orthorhombic SiS2, neutral S vacancy (V_S), 36-atom cell, S-rich
functional: LDA
remark: doubtful: it includes the strain energy of another functional's geometry
defect formation energy: 2.5 eV

rhombohedral WS2, freestanding sheet, 2 layers
functional: r²SCAN+rVV10
remark: doubtful
electron affinity: 3.9 eV

monoclinic V2MgO6(010) surface (space group C2/m), 5.2 Å film
functional: PBEsol
calculated smallest direct gap: 2.618 eV

rutile TiO2(001) surface (space group P42/mnm), 4.4 Å film
functional: HSE06
calculated band gap: 3.0 eV
experimental value: bulk TiO2 (rutile, P42/mnm): band gap 3.03 eV (direct forbidden)

ZrTi4N5 (space group C2/m), (100) surface, 8.8 Å film
functional: PBEsol
calculated band gap: 0.0 eV

monoclinic MnMgSeTe (space group Pm), Mn-site Cu (Cu_Mn), 1 in 8
functional: HSE06
remark: doubtful: the moment doesn't fit the electron count, so bands are partly filled on this k-mesh
calculated widest gap near the Fermi level: 1.002 eV
calculated gap between filled and empty levels: 0.000 eV
net spin moment of the cell: 5 μB
largest spin moment on one atom: 4.438 μB

tetragonal TiZrSr2O6 (space group I4/m)
functional: rigid-ion Morse (force field)
volume: 13 Å³/atom

orthorhombic ordered In0.5Ga0.5P(100) surface (space group Pmn21), 8.0 Å film
functional: PBEsol
surface energy: 0.7 J/m2

orthorhombic TiHfN (space group Cmmm), Hf-site Pb (Pb_Hf), 25% Pb
functional: PBEsol
density of states within about 0.4 eV of the Fermi level: 0.548 states/eV per atom

tetragonal Ru2NbTi(110) surface (space group P4/mmm), 6.5 Å film
functional: PBEsol
density of states within about 0.2 eV of the Fermi level: 0.773 states/eV per atom

orthorhombic ZrHf2Y (space group Pmm2), neutral Hf vacancy (V_Hf) (next to 6 Hf, 2 Y and 4 Zr), 32-atom cell, from the pure elements
functional: r2SCAN
defect formation energy: 2.9 eV

Sn2GeSi (space group P3m1)
functional: MACE-MPA-0 (machine-learned potential)
bulk modulus: 50 GPa